MS2 run on Ta2Ag (space group I4/mcm) (remark: doubtful: it includes the strain energy of another functional's geometry) finished: heat of formation = 0.51 eV per atom
r2SCAN run on SnGeS2 (space group P4/nmm) (remark: doubtful: it includes the strain energy of another functional's geometry) finished: heat of formation = -0.19 eV per atom
PBE run on Ga3AlAs2Sb2 (space group Pmm2) finished: heat of formation = -0.24 eV per atom
LAK run on MgB2SnO6 (space group R-3) finished: heat of formation = -2.60 eV per atom
PBE run on BiTiO3 (space group R3m) (remark: doubtful: it includes the strain energy of another functional's geometry) finished: heat of formation = -1.96 eV per atom
LDA run on Mg3SiGe2N6 (space group P31c) (remark: doubtful: it includes the strain energy of another functional's geometry) finished: heat of formation = -0.84 eV per atom
PBEsol run on HfZrN2 (space group P-6m2) finished: heat of formation = -1.93 eV per atom
PBE run on La2CoNiS6 (space group R-3) finished: heat of formation = -1.14 eV per atom